DFT results

Within r2SCAN molecular dynamics, the recoil ejection of O from the surface of fluorinated (1̄11)-oriented surface of monoclinic-phase ZrO₂ with fluorine at 18.0 atoms per square nanometre (kick 25° from the outward normal at a random open azimuth to the O atom, which has 3 O-Zr bonds to the surface and lies 1.89 Å below the highest atom, 1.33 nm² cell at 0 K) (remark: not checked against measurements) is found to have a minimum recoil kinetic energy needed to escape the surface of 11.1 eV and a threshold recoil energy divided by the unrelaxed removal energy of 1.17. Within r2SCAN molecular dynamics, the recoil ejection of Cl from the surface of initially bare cubic TaN(100), then modified (N replaced by 3 Cl: 1.3 per nm²) (kick along the outward normal to the Cl atom, which has 1 Cl-Ta bond to the surface and is outermost, 0.77 nm² cell at 0 K) (remark: not checked against measurements; the fragment may still share charge with the slab where its flight was stopped; r2SCAN probably overstates the slab's magnetism) is found to have a minimum recoil kinetic energy needed to escape the surface of 4.51 eV and a threshold recoil energy divided by the unrelaxed removal energy of 0.99. Within r2SCAN molecular dynamics, the recoil ejection of O from the surface of (110) surface of aluminum, initially bare, with 2.2 oxygen atoms added per square nanometer (kick along the outward normal to the O atom, which has 3 O-Al bonds to the surface and is outermost, 0.90 nm² cell at 0 K) (remark: this method missed its lab check on differences between elements' cohesive energies) is found to have a minimum recoil kinetic energy needed to escape the surface of 9.19 eV and a threshold recoil energy divided by the unrelaxed removal energy of 1.24.